crystal & symmetry & case & functional & remark & result \\
\hline
orthorhombic NbAuZn$_{2}$ & Cmmm, No. 65 & - & DFT-r2SCAN & - & D(E) averaged from about 0.4 eV below to about 0.4 eV above E$_{F}$ 0.383 states/eV per atom; highest Γ-point phonon frequency of the simulation cell 224.1 cm⁻¹ \\
NbTeS4 & C2/m & - & TASK & - & D(E) averaged from about 0.4 eV below to about 0.4 eV above E$_{F}$ 0.481 states/eV per atom \\
YMn2SnSi & Cmcm & - & DFT-PBEsol & - & D(E) averaged from about 0.4 eV below to about 0.4 eV above E$_{F}$ 0.654 states/eV per atom; spin polarisation in the vicinity of the Fermi level -16.59 %; Hill shear modulus 44.59 GPa; VRH Young's modulus 118.3 GPa; highest Γ-point phonon frequency of the simulation cell 393.8 cm⁻¹; max. atomic spin moment m$_{s}$ 2.052 μB \\
cubic Zn$_{2}$Ge & Fm$\bar{3}$m, No. 225 & - & DFT (LDA) & - & D(E) averaged from about 0.4 eV below to about 0.4 eV above E$_{F}$ 0.254 states/eV per atom; highest Γ-point phonon frequency of the simulation cell 223.2 cm⁻¹ \\
tetragonal CdTlCl & P4/nmm, No. 129 & - & DFT-PBEsol & - & D(E) averaged from about 0.4 eV below to about 0.4 eV above E$_{F}$ 0.113 states/eV per atom; highest Γ-point phonon frequency of the simulation cell 114.2 cm⁻¹ \\
Nb2IrPt5 & I4/mmm & - & DFT-PBEsol & - & D(E) averaged from about 0.4 eV below to about 0.4 eV above E$_{F}$ 0.925 states/eV per atom; Hill shear modulus 116.2 GPa; VRH Young's modulus 307.7 GPa; highest Γ-point phonon frequency of the simulation cell 173.2 cm⁻¹; enthalpy of mixing ΔH$_{mix}$ from the Pm$\bar{3}$m end members NbIr$_{3}$ and NbPt$_{3}$ -8.533 meV atom⁻¹; Voigt-Reuss-Hill Poisson ratio ν$_{VRH}$ 0.324 \\
monoclinic ZrReSn$_{2}$S$_{8}$ & C2/m, No. 12 & - & r2SCAN+D3(BJ)-ATM+SOC & - & D(E) averaged from about 0.4 eV below to about 0.4 eV above E$_{F}$ 0.439 states/eV per atom \\
triclinic Ga$_{6}$N$_{2}$P$_{2}$BiSb & P1, No. 1 & - & SG4 & - & D(E) averaged from about 0.4 eV below to about 0.4 eV above E$_{F}$ 0.203 states/eV per atom \\
body-centered cubic Ta & - & - & vdW-DF3-opt2 & - & D(E) averaged from about 0.4 eV below to about 0.4 eV above E$_{F}$ 1.349 states/eV per atom \\
orthorhombic NbTaV & Imma, No. 74 & - & r2SCAN+D3(BJ)-ATM & - & D(E) averaged from about 0.4 eV below to about 0.4 eV above E$_{F}$ 1.157 states/eV per atom; enthalpy of mixing ΔH$_{mix}$ from the Fd$\bar{3}$m end members NbV$_{2}$ and NbTa$_{2}$ 7.969 meV atom⁻¹ \\
trigonal HfPt$_{4}$Se$_{9}$Te & P3m1, No. 156 & +0.8% (0001) biaxial strain & rVV10 & - & D(E) averaged from about 0.4 eV below to about 0.4 eV above E$_{F}$ 0.301 states/eV per atom; strain energy 1.422 meV atom⁻¹; mean in-plane stress (negative in compression) 1.117 GPa \\
CuInTe2 & Cm & - & DFT-r2SCAN & - & D(E) averaged from about 0.4 eV below to about 0.4 eV above E$_{F}$ 0.122 states/eV per atom; highest Γ-point phonon frequency of the simulation cell 192.4 cm⁻¹ \\
tetragonal RuCuAl$_{4}$ & P4/mcc, No. 124 & - & rev-vdW-DF2 & - & D(E) averaged from about 0.4 eV below to about 0.4 eV above E$_{F}$ 0.543 states/eV per atom \\
tetragonal Rh$_{2}$PdAuNi$_{4}$Ge$_{4}$ & I4mm, No. 107 & - & HSEsol & - & D(E) averaged from about 0.4 eV below to about 0.4 eV above E$_{F}$ 0.175 states/eV per atom \\
tetragonal Au$_{10}$CoNi & I4/mmm, No. 139 & - & DFT-r2SCAN & not the ground state & D(E) averaged from about 0.4 eV below to about 0.4 eV above E$_{F}$ 0.425 states/eV per atom; spin polarisation in the vicinity of the Fermi level -30.61 %; max. atomic spin moment m$_{s}$ 2.218 μB \\
tetragonal Mg$_{2}$YSi$_{2}$ & P4/mmm, No. 123 & - & DFT (LDA) & - & D(E) averaged from about 0.4 eV below to about 0.4 eV above E$_{F}$ 0.291 states/eV per atom \\